Q: What does DFT-HSE06 give for Ti on Mg's site next to a vacancy of O in MgO (space group Fm-3m) (in its lowest form at each charge) (remark: the supercell may bias an open shell's anisotropy; not checked against measurements)?
A: The ε(+1/0) − E_VBM at ΔV/V = -1.5% (hydrostatic) is 4.627 eV, the ε(+1/0) − E_VBM at ΔV/V = +1.5% (hydrostatic) is 4.593 eV, the charge transition level ε(+1/0) relative to the VBM at -2% biaxial strain in the (001) plane, most favorable defect orientation is 4.603 eV, the charge transition level ε(+1/0) relative to the VBM at +2% biaxial strain in the (001) plane, most favorable defect orientation is 4.577 eV, the Fermi level above EV at which the stable charge state changes between +1 and 0, for the lowest-energy defect orientation at -1% strain under uniaxial stress along [110] is 4.588 eV and the Fermi level above EV at which the stable charge state changes between +1 and 0, for the lowest-energy defect orientation at +1% strain under uniaxial stress along [110] is 4.563 eV.

Q: What does r2SCAN molecular dynamics give for one impact of a neutral 25 eV Ar atom on pristine Ge(100) in the p(2×2) asymmetric-dimer structure (launched straight down at a 0 K slab, toward a spot 0.1 Å from the highest Ge atom, on a line 0.10 Å from a top Ge and 1.87 Å from another Ge 1.6 Å below the top, depths counted down from the highest host atom, negative values lying above it) (remark: one trajectory, not a mean)?
A: The distance from the projectile to the nearest atom at 1.2 fs is 3.87 Å, the distance from the projectile to the nearest atom at 7.1 fs is 3.22 Å, the distance from the projectile to the nearest atom at 13.1 fs is 2.58 Å, the distance from the projectile to the nearest atom at 19.2 fs is 1.95 Å, the distance from the projectile to the nearest atom at 26.6 fs is 1.49 Å and the distance from the projectile to the nearest atom at 31.3 fs is 1.67 Å.

Q: What does DFT-r2SCAN give for GaSb (F-43m) with S on 3.12% of the Sb sites (5.5×10²⁰ cm⁻³) (periodic array of neutral dopants, at the undoped r2SCAN+rVV10 lattice) (remark: the same calculation in HSE06 missed its lab check)?
A: The relative change in optical effective mass due to spin-orbit coupling for the undoped host with rigid bands at the same electron density is 1 %.

Q: What does DFT-r2SCAN give for the oxygen vacancy near the interface between Al₂O₃ and As-terminated GaAs(001) (1.8 Å into the amorphous Al2O3 from interface 1, the upper As-terminated (001) face of GaAs against Al2O3, total charge +2, reaction: H in the O vacancy + H on a nearby anion → the vacancy + H2) (remark: one path at one site in one model; a carrier stays in the bands, so the reacting atoms have another charge; a lower spin state wasn't relaxed; not checked against measurements)?
A: The Ea,fwd is 0.79 eV, the back-reaction barrier, Eb,rev is 2.39 eV and the total-energy change from initial to final state is -1.60 eV.

Q: What does DFT-r2SCAN give for bismuth diffusion by exchange with a vacancy in TaN (space group P6̄2m) (substitutional on the Ta site, paired with V_Ta)?
A: The QB(Bi, TS) from Bader charge analysis is 0.85 e, the magnetic moment of Bi at the transition state is 0 Bohr magnetons, the saddle-point relaxation volume is 8.1 Å³ and the shortest Bi-N interatomic distance at the saddle point is 2.29 Å.

Task: estimate the harmonic transition-state theory on r2SCAN+rVV10//rev-vdW-DF2 result for SiClOCH(CH₃)₂* → CH₃CH(CH₃)O* + SiCl* on Si/Ti-terminated Ti₅Si₃(0001) (remark: the same calculation in rev-vdW-DF2 missed its lab check on barriers; run without spin, with rev-vdW-DF2's change with spin added; the program warned about an electronic state; the barrier may be too low, as DFT didn't follow the whole path).
Answer: log10 of the forward rate coefficient in s⁻¹ at 200 °C 5.9, log10 of the forward rate coefficient in s⁻¹ at 300 °C 7.2, log10 of the forward rate coefficient in s⁻¹ at 400 °C 8.1 and log10 of the reverse rate constant in s⁻¹ at 300 °C, per site at unit coverages 0.7

Q: What does DD-PBE0 on HSE06 geometries give for a molybdenum dopant on a germanium site in rutile GeO₂ (space group P4₂/mnm) (charge +1, spin 1/2, about D2h symmetry, nucleus: Ge with 6 O at 1.85 to 1.92 Å, 2.94 Å from the atom with the most spin, mean of 2 alike) (remark: the isotropic part lacks core polarization)?
A: The isotropic component of the germanium-73 hyperfine tensor is -44.8 MHz and the ⁷³Ge axial hyperfine parameter b (defined by A∥ = a + 2b) is -0.91 MHz.

Task: estimate the DFT-r2SCAN result for Br bound to the Ti vacancy in TiSi (space group Pnma) (Br coordinated by 4 Si + 4 Ti, Si host atoms displaced from ideal positions, incl. vacancy formation energy, Br supplied by HBr with H₂ given off, removed Ti referred to pure Ti) (remark: not checked against measurements).
Answer: energy of solution ΔE_sol (ZPE not included) 5.82 eV and zero-point-corrected energy of solution ΔE_sol 5.83 eV

Q: What does PBEsol on rescaled r2SCAN geometries give for O trapped at a vacancy of C in Ti3SiC2 (space group P63/mmc) (O next to 6 Ti, including the vacancy's formation, O taken from O2 gas, removed C referred to the pure element) (remark: not checked against measurements)?
A: The energy of solution ΔE_sol (ZPE not included) is -3.65 eV and the ΔE_sol (with r2SCAN ZPE correction) is -3.62 eV.

Q: What does HSE06 on r2SCAN geometries give for an O atom (neighbours Ga at 1.89 Å (which has 5 O), Ga at 1.97 Å (5 O), Zn at 2.03 Å (4 O), In at 2.29 Å (5 O); 3.65 Å from the defect) at interstitial H (charge -1; as H on metal; nearest metals Ga at 1.8 Å, In at 1.9 Å, Ga at 2.2 Å, Ga at 3.2 Å and Ga at 3.3 Å) in amorphous oxide with a metal composition of In:Ga:Zn = 1:4:1 (remark: such values missed their lab check; a learned potential made the glass; usually not the lowest form at this charge; includes a lasting rearrangement of the glass)?
A: The oxygen-17 quadrupolar coupling C_Q is 2.91 MHz and the quadrupolar asymmetry parameter ηQ is 0.47.

Q: What does PBE0-D3(BJ) on r2SCAN+rVV10 geometries give for the reaction Si-N + HCl → Si-Cl + H-N of one molecule with one Si-N bond in silicon-rich hydrogenated amorphous silicon nitride (SiN:H) with 13% H (modelled as Si52N56H16) (at one 1.75 Å bond picked as typical, with the attacked Si bonded to 1 H and 3 N, and the leaving N to 3 Si at angles of 108° and 133° to the bond) (remark: the glass is a bond-switching model)?
A: The computed Γ-point band gap of the cell before the molecule is introduced is 4.08 eV, the computed zone-centre energy gap of the cell before the neighbouring molecule reacts is 4.05 eV and the computed Γ-point band gap of the product supercell is 4.06 eV.

Task: estimate the DFT-r2SCAN result for a technetium dopant on a silicon site in α-quartz SiO₂ (space group P3₂21) (M_tot = 2 μ_B at q = +1, M_tot = 1 μ_B at q = 0) (remark: the spin is unsure; such barriers missed their lab check, and real ones can be far lower).
Answer: Marcus-theory energy barrier to electron capture, initial charge +1 1.45 eV, classical barrier for hole capture at charge state 0 (configuration-coordinate diagram) 0.83 eV and ΔEb for h⁺ capture (Marcus), initial charge state 0 0.57 eV

Q: What does HISS give for near-interface O vacancy in HfO₂/Si(001) (1.1 Å into the amorphous HfO2 from interface 1, the upper (001) face of Si against HfO2, total charge 0, reaction: the O vacancy + H2 → 2 H on its cations) (remark: one path at one site in one model; the bonds that change differ from those named; an end point may not be fully relaxed; more than one step, with one saddle converged; not checked against measurements)?
A: The transition-state energy relative to the isolated neutral site and gas-phase H₂ is 1.11 eV.

Q: What does DFT-HSE06 give for an yttrium dopant on a zirconium site in baddeleyite (ZrO₂) (remark: not checked against measurements)?
A: The highest stable defect charge state is 1 e and the lowest stable charge state is -1 e.

Q: What does r2SCAN on HSE06 geometries give for antisite silicon on the hafnium sublattice next to antisite silicon on the hafnium sublattice in hafnon (HfSiO₄) (charge +2, spin 1, about C1 symmetry, nucleus: Hf with 8 O at 2.08 to 2.33 Å, 4.01 Å from the atom with the most spin)?
A: The net spin within the atom's Voronoi cell is -0.011 electrons.

Q: What does DFT-r2SCAN give for P on Si's site next to P on Si's site in Si2N2O (space group Cmc21) (charge 0)?
A: The net Bader charge of one nitrogen atom located 2.8 Å from the centre of the defect is -2.24 e, the mean QTAIM charge q(Si) of 2 atoms 3.1 Å from the centre of the defect is 3.12 e, the net Bader charge of one oxygen atom located 3.3 Å from the centre of the defect is -1.61 e, the net Bader charge of one silicon atom located 3.5 Å from the centre of the defect is 3.11 e, the net Bader charge of one silicon atom located 3.6 Å from the centre of the defect is 3.12 e and the net Bader charge of one nitrogen atom located 3.7 Å from the centre of the defect is -2.29 e.